Calculated properties

- Cs3YBiSb in #47: DFT (r2SCAN) G-modulus 4 GPa, elastic modulus (E) 10 GPa
- SrCaAg2As2 in #164: rev-vdW-DF2 ΔE_f -0.8 eV per atom